Calculated properties

crystal & symmetry & system & theory & remark & result \\
\hline
fluorinated monoclinic HfO$_2$(001) with 7.6 × 10¹⁴ bridging F atoms/cm² & - & C atom (bonded to H and 3 F) of intact adsorbed CHF3, coverage 0.95 × 10¹⁴ cm⁻² & r2SCAN on r2SCAN+rVV10 geometries & one of several forms of this termination; the surface is metastable, as it has a lower form & Bader charge of C (ground state) 1.77 e \\
Ti$_5$Si$_3$ & P6$_3$/mcm, no. 193 & bound H–vacancy pair, with the vacancy on the Ti site,, most stable inequivalent Ti site, H coordinated by 5 Ti, vacancy formation included, μ_H from H$_2$ gas, μ_Ti from elemental Ti & PBEsol on rescaled r2SCAN geometries & not checked against measurements; a site further from the vacancy may bind it more & solution energy (without zero-point energy) 2.71 eV; solution energy (with zero-point energy from r2SCAN) 2.73 eV \\
CaF$_2$ & Fm$\bar{3}$m, no. 225 & Y dopant on a Ca site, μ$_{tot}$(q = +1) = 0 μB, μ$_{tot}$(q = 0) = 1 μB & DD-r2SCAN & one charge is never the lowest (negative U); from an extrapolated curve; such values missed their lab check & relaxation energy (charge 0, from the geometry of charge +1) 1.68 eV; Huang Rhys factor (charge 0, from the geometry of charge +1) 39 \\
t-phase (P42/nmc) Hf$_{0.5}$Zr$_{0.5}$O$_2$ with Gd and Si dopants on 12.5% and 6.25% of the cation sites and compensating vacancies on 3.12% of the O sublattice & - & cell and ions relaxed to zero stress, single Hf$_{13}$Zr$_{13}$Gd$_4$Si$_2$O$_{62}$ SQS cell & r2SCAN+rVV10 & not checked against measurements; the tetragonal cell is distorted, and is tetragonal only on average & mean optical permittivity 4.71 \\
amorphous indium gallium zinc oxide with an atomic ratio of In:Ga:Zn = 3:2:1 & - & O atom (bonded to 2 In, 1 Ga and 1 Zn; 3.32 Å from the defect) at an O vacancy (charge +2; the missing O was bonded to 1 In, 2 Ga and 1 Zn; nearest metals In at 2.3 Å, Ga at 2.3 Å, Ga at 2.4 Å, Zn at 2.9 Å and Ga at 3.0 Å) & HSE06 on r2SCAN geometries & such values missed their lab check; a learned potential made the glass & quadrupole coupling C_Q of ¹⁷O -2.88 MHz \\
corundum (Al$_2$O$_3$) & - & Zr–Zr complex (Zr$_{\mathrm{Al}}$–Zr$_{\mathrm{Al}}$), global-minimum configuration found for each charge state & r2SCAN meta-GGA & the spin is unsure; not checked against measurements & lowest principal value of the elastic dipole (positive if it expands the crystal) (charge 0) 27.2 eV; middle principal value of the elastic dipole (positive if it expands the crystal) (charge 0) 42.8 eV; highest principal value of the elastic dipole (positive if it expands the crystal) (charge 0) 42.8 eV \\
4H-SiC(0001):OH (1 OH per top Si) & - & band of the Si-O stretch of OH bonded to Si (mixed with the rock of CH3 bonded to Si; 2 modes per cell) at the reacting site after the step O-H* + SiMe3(NMe2) → O-SiMe3* + HNMe2, supercell cross-section 1.0 nm² & DFT (PBEsol) & an idealized termination; the product may have lower forms & mean length of the stretching bonds 1.664 Å \\
the second transition state in the aqueous cleavage of the Si-O bond of Si(OH)3-OGa(OH)2(H2O) (a cluster model of a silicate of Ga) by water (helped by H3PO4) & - & 3 further explicit waters, etchant at 1 mol/L, associative path; at this point: Si-O breaks & B3LYP-D4/C-PCM & - & Si-O distance (bond to the leaving group) 2.318 Å; magnitude of the imaginary frequency 144 cm-1 \\
CHCCH(CH)O(a) → CHCHO(a) + CHC(a) on the iridium (100) surface & - & - & optB88-vdW//rev-vdW-DF2 & the same calculation in rev-vdW-DF2 missed its lab check & activation barrier from the adsorbed reactant 0.64 eV \\
wurtzite GaN & - & O–H complex (O$_{\mathrm{N}}$–H$_{\mathrm{i}}$), total spin moment of 1 μB in the +1 charge state and 0 μB in the 0 charge state, with a metastable structure in the 0 charge state & HSE06 hybrid DFT & one charge is never the lowest (negative U); the pair isn't bound at some charges; such values missed their lab check & emission width at 0 K (hole capture at charge 0) 0.47 eV \\
rutile GeO$_2$ & P4$_2$/mnm, no. 136 & Ru dopant on a Ge site, charge +1, spin 3/2, about D2h symmetry, nucleus: O with 3 Ge at 1.87 to 1.92 Å, 4.41 Å from the atom with the most spin, mean of 8 alike & r2SCAN on HSE06 geometries & - & quadrupole coupling eQVzz/h of ¹⁷O 7.77 MHz; net spin on the atom (in its Voronoi cell) 0.004 electrons \\
interstitial La in amorphous Al$_3$O$_3$N & - & midgap Fermi level & PBEsol on r2SCAN geometries & not checked against measurements; a learned potential made the glass & most stable charge state 3 e \\
RuCl₂(CO)₃ on O-precovered Ru(0001) (10.1 O/nm²) & - & slab cell with a surface area of 1.59 nm² & r2SCAN+rVV10//rev-vdW-DF2 & the same calculation in rev-vdW-DF2 missed its lab check on clean surfaces; an adsorbed state may be short-lived; it may split as it lands; the clean surface's cell may differ in width; it binds differently on the clean surface & change in adsorption energy from the clean surface (positive if weaker) 2.22 eV \\
amorphous In-Ga mixed oxide with a molar In-to-Ga ratio of 2:1 & - & O atom (neighbours Ga at 2.07 Å (which has 6 O), In at 2.11 Å (6 O), In at 2.14 Å (6 O), In at 2.42 Å (7 O); 3.67 Å from the defect) at an O vacancy (charge +2; the missing O was bonded to 2 In and 2 Ga; nearest metals In at 1.8 Å, Ga at 2.1 Å, In at 2.2 Å, Ga at 2.6 Å and Ga at 3.4 Å) & r2SCAN with half a core hole & such values missed their lab check; a learned potential made the glass; includes a lasting rearrangement of the glass & shift of the onset of the O K-edge absorption (relative to the same atom without the defect) 0.15 eV; shift of the centroid of the O K-edge absorption (relative to the same atom without the defect) -0.02 eV \\
diamond-cubic Ge & - & Ga–In complex (Ga$_{\mathrm{Ge}}$–In$_{\mathrm{Ge}}$), μ$_{tot}$(q = -1) = 1 μB, μ$_{tot}$(q = -2) = 0 μB & r2SCAN meta-GGA & a lower electronic state was found; the pair isn't bound at some charges & mass-weighted displacement ΔQ between the charge states (-1/-2) 1.86 amu^½ Å; largest displacement of an atom between the charge states (-1/-2) 0.07 Å \\
MoOCl$_4$* + SiCl$_3$* → MoOCl$_3$* + SiCl$_4$* step on the (110) surface of Mo$_5$Si$_3$ with Si termination & - & - & optB88-vdW//rev-vdW-DF2 & the same calculation in rev-vdW-DF2 missed its lab check; the barrier may be too low, as DFT didn't follow the whole path; a much lower path may exist & activation barrier from the separately adsorbed reactants 1.23 eV \\
w-AlN & - & Zr–N complex (Zr$_{\mathrm{Al}}$–N$_{\mathrm{i}}$), charge -1, spin 1/2, about C1 symmetry, nucleus: Al with 5 N at 1.89 to 1.97 Å, 1.89 Å from the atom with the most spin & DD-PBE0 on HSE06 geometries & this charge is never the stable one & quadrupole coupling eQVzz/h of ²⁷Al 4.39 MHz; net spin on the atom (in its Voronoi cell) 0.001 electrons \\
gaseous TiF(OH)3 & - & name: fluorotrihydroxotitanium & binary-encounter-Bethe (BEB) theory on G0W0 levels//ωB97X-D3(BJ) & not checked against measurements & electron-impact ionization rate coefficient (Maxwellian electrons, kT = 2 eV) 9.8e-17 m³/s; electron-impact ionization rate coefficient (Maxwellian electrons, kT = 3 eV) 1.1e-15 m³/s; electron-impact ionization rate coefficient (Maxwellian electrons, kT = 5 eV) 9.5e-15 m³/s; electron-impact ionization rate coefficient (Maxwellian electrons, kT = 10 eV) 5.9e-14 m³/s \\
decomposition of surface-bound Rh(cyclo-C(CH$_2$)CHCHCHCH) to adsorbed Rh and adsorbed cyclo-C(CH$_2$)CHCHCHCH on rhodium (100) & - & - & rev-vdW-DF2 & - & Rh-C distance in the transition state (breaking bond) 2.42 Å; magnitude of the transition state's imaginary frequency (rigid slab) 40 cm-1; net Bader charge on the adsorbate in the transition state -0.26 e; zero-point correction to the forward barrier -0.02 eV \\
bare Al(100) & - & one impact of a neutral 25 eV Ar atom, incident along the normal, on a line that passes 1.06 Å from Al at the top and 1.96 Å from Al at the top, slab at 0 K & r2SCAN molecular dynamics & not checked against measurements; one trajectory, not a mean & number of the slab's bonds left broken (between the atoms that remain, after relaxing) 9; number of new bonds in the slab (between the atoms that remain, after relaxing) 3 \\
amorphous indium gallium zinc oxide with an atomic ratio of In:Ga:Zn = 1:4:1 & - & Ga atom (bonded to 5 O; to 6 O without the defect; 3.65 Å from the defect) at an O vacancy holding one H (charge +1; as H on metal; the missing O was bonded to 1 In, 2 Ga and 1 Zn; nearest metals Ga at 1.8 Å, In at 2.3 Å, Ga at 2.8 Å, Zn at 2.9 Å and Zn at 3.2 Å) & HSE06 on r2SCAN geometries & such values missed their lab check; a learned potential made the glass & quadrupole coupling C_Q of ⁷¹Ga 19.8 MHz \\
Mn_Si at the Σ9 (221)[1$\bar{1}$0] STGB in fluorite-structured CoSi$_2$ & - & Γ = 1/1.27 atoms/nm² & r2SCAN meta-GGA & not checked against measurements; the solute relaxes over 1 Å off that site & segregation energy from a substitutional site in bulk CoSi2 (negative if bound) (most stable site) -0.77 eV \\
intermediate in the aqueous oxidation of the Si-Si bond of Si(SiH3)(SnH3)(OH)-SiH3 (a cluster model of SiGeSn) by H2O2 & - & 3 further explicit waters, etchant at 1 mol/L, multistep oxidation; at this point: adduct & ωB97M-V/SMD//B3LYP-D4 & - & Si-Si Wiberg bond order (bond to the leaving group) 0.95; intrinsic atomic orbital charge on the central Si 0.87 e; intrinsic atomic orbital charge on the leaving Si 0.35 e \\
NH$_2$- and H-passivated Si(100)-2×1 with one of each per dimer, lined up on opposite sides of the dimer row & - & reaction N-H* + Sn(NMe2)4 → N-Sn(NMe2)3* + HNMe2 (first ligand exchange), slab area 1.18 nm² per cell & r2SCAN+rVV10 & - & zero-point correction to the activation barrier (from the adsorbed state) -0.09 eV; zero-point correction to the transition-state energy (relative to the separated reactants) -0.08 eV; zero-point correction to the adsorption energy before reaction 0.01 eV; zero-point correction to the reaction energy (from the separated reactants to the separated products) 0.00 eV \\
elementary step SiBr$_3$N(CH$_3$)$_2$(ad) → N(CH$_3$)$_2$(ad) + SiBr$_3$(ad) on HfSi(210) terminated by Si atoms (axis order b < c < a) & - & - & harmonic transition-state theory on RPBE//rev-vdW-DF2 & the path may rise further; a lower path, on which other bonds change too, may exist; only an estimate, as no saddle converged & log10 of the backward rate constant in s⁻¹ (300 °C, per site at unit coverages) -8.6; log10 of the reaction probability per collision from the gas (300 °C) -15.7 \\
fluorinated (101) surface of anatase TiO$_2$ carrying 5.2 terminal (singly bonded) and 5.2 bridging F per nm² & - & C atom (bonded to 3 H and O) of intact adsorbed MeOH, coverage 0.86 × 10¹⁴ cm⁻² & PBEsol ΔSCF on r2SCAN+rVV10 geometries & not checked against measurements & core-level C 1s binding-energy shift (relative to C bonded to 3 H and O in gaseous MeOH) 0.30 eV \\
a single Ag adatom on Cu(110) under 3% of biaxial compression & - & - & transition-state theory on r2SCAN+rVV10 & not checked against measurements & rate per path of hopping in the second easiest direction (25 °C) 0.0012 s⁻¹; rate per path of hopping in the second easiest direction (100 °C) 1.5 s⁻¹; rate per path of hopping in the second easiest direction (250 °C) 4900 s⁻¹; rate per path of hopping in the second easiest direction (400 °C) 440000 s⁻¹ \\
short-circuited Pt(001)/BaTiO$_3$(001)/Pt(001) capacitor with a tetragonal P4mm film & - & 17 cation monolayers, BaO terminal planes, fcc Pt electrodes at the film's in-plane lattice, atomically sharp monodomain model, top-interface terminating cations all swapped for Sr, P↑ (toward the top interface), planes indexed from the bottom & r2SCAN+rVV10 & not checked against measurements & density of states at the Fermi level in cation plane 7 7.5e-07 per eV per cation; density of states at the Fermi level in cation plane 8 9.6e-06 per eV per cation; density of states at the Fermi level in cation plane 9 6.2e-08 per eV per cation; density of states at the Fermi level in cation plane 10 4.5e-06 per eV per cation; density of states at the Fermi level in cation plane 11 8e-08 per eV per cation; density of states at the Fermi level in cation plane 12 4.7e-05 per eV per cation \\
Cu substituting for Mo at the coincidence interface of tetragonal MoSi$_2$(110) with N-terminated TiN(111) & - & 0.71 nm² of interface per solute atom, surface cell ratio 4:9, relative rotation 0.1°, residual TiN strain 0.9% / 0.6% & RPBE & not checked against measurements; an idealized interface, with no sites tried inside the TiN; the solute relaxes over 1 Å off that site & segregation energy from a substitutional site in bulk MoSi2 (negative if bound) (most stable site) -2.43 eV \\
centrosymmetric orthorhombic (Pbcn) HfO$_2$ with Sr dopants on 3.12% and Nb dopants on 6.25% of the metal sites & - & cell and ions relaxed to zero stress, single Hf$_{29}$Nb$_2$SrO$_{64}$ SQS cell & r2SCAN meta-GGA & not checked against measurements & theoretical band gap (counting any defect levels) 3.97 eV \\
amorphous Na2Si2O5 & - & one H2 molecule & r2SCAN on r2SCAN+rVV10 geometries & not checked against measurements; a learned potential made the glass; in some cells the top is approximate, as no saddle converged, or one of the path's saddles is unconfirmed, so the barrier may be too low, or a lower path may be missing & barrier to permeation (highest point of the easiest path through the glass, relative to the free gas, median over 5 cells) 0.70 eV; barrier to diffusion (highest point of the easiest path through the glass, relative to the lowest site, median over 5 cells) 0.75 eV \\
product complex (PC) for the ligand exchange TaH$_3$I$_2$(g) + SiH$_4$(g) → TaH$_4$I(g) + SiH$_3$I(g) & - & 2S+1 = 1 & r2SCAN-D4//ωB97X-D3(BJ) & not checked against measurements & enthalpy at 298 K relative to the separated reactants 39.3 kJ/mol \\